Calculated properties

compound, case, method, remark, out-of-plane IR intensity per cell [km/mol]
amorphous SiO2 with 4.1 OH/nm², "band of the symmetric Si-C stretch of CH3 bonded to Si (mixed with the motion of the slab's own bonds; one mode per cell) at the reacting site after the step O-H* + SiMe3(NMe2) → O-SiMe2(NMe2)* + CH4, supercell cross-section 1.5 nm²", r2SCAN+rVV10, "not checked against measurements; one small patch, and a learned potential made the glass; noisy force constants; the product may have lower forms; less sure, as it couples to atoms that were held", 8.6